crystal  space group  case  functional  result  measured
BaInP  P3m1, trigonal  -  DFT-HSE06  calculated Eg (direct) 0.795 eV  -
stannite CZGSe  I-42m, tetragonal  -2.4% [100] uniaxial strain  DFT-r2SCAN  lattice constant c 11.29 angstrom; mass per unit volume 5.574 g/cc; average nearest-neighbour interatomic distance 2.401 angstrom; minimum distance from Se to its nearest neighbors 2.389 angstrom; longest Se bond length in the first coordination shell 2.469 angstrom; strain averaged over the two transverse directions 0.912 %  unstrained Cu2ZnGeSe4 (I-42m): c = 11.04 Å (reported as stannite, Cu/Zn disorder likely, X-ray diffraction); unstrained Cu2ZnGeSe4 (stannite, I-42m): density 5.48 g/cm³ (pycnometry)